When substitutional Pd on the Si site at the 30° Shockley partial dislocation in silicon in Fd-3m (Burgers vector 1/6⟨112⟩, line along ⟨110⟩, glide plane (111), core structure: glide set, with its core atoms paired along the line, one defect per 15.4 Å of line) is calculated with HSE06 on r2SCAN geometries (remark: not checked against measurements), the charge transition level ε(0/-1) in the bulk, relative to the VBM is 0.87 eV.
We ran HSE06 on r2SCAN geometries on Ni_Ga at the P core of the 90° Shockley partial dislocation in gallium(III) phosphide in F-43m (Burgers vector 1/6⟨112⟩, line along ⟨110⟩, glide plane (111), core structure: glide set, with the double-period reconstruction, one defect per 15.4 Å of line) (remark: not checked against measurements; includes the potential of a charged line, which depends on the cell) and found that its ε(-1/-2) − E_VBM,bulk at the core is 0.83 eV.